Compound; Space group; System; Theory; Calculated energy gap [eV]
CsCrP2Se7; C2, no. 5; at 1.5 GPa; PBE; 0.65
WSiGe; P3212, no. 153; +1.5% uniaxial strain along [0001], other dimensions held; PBEsol; 0.00